Calculated properties

Formula	Space group	Functional	Average volume per atom [Å3/atom]
rhombohedral ZnHgO$_2$	R$\bar{3}$m, #166	r²SCAN	13.4
orthorhombic Ta$_2$Zr$_2$O$_9$	Amm2, #38	HSE	14.0
tetragonal Ga$_4$Mg$_2$Li	I4/mmm, #139	r²SCAN	17.6
tetragonal Ni$_3$CuO$_4$	P4$_1$22, #91	r²SCAN+U+rVV10	9.2
ZrSn3O8	P2	r²SCAN	12.0
orthorhombic LaTlSiO$_4$	P2$_1$2$_1$2$_1$, #19	r²SCAN	14.5
Sc12Hf4N15	Im-3m	r²SCAN	11.8
cubic SnSc$_3$N	Pm$\bar{3}$m, #221	GGA-PBEsol	17.1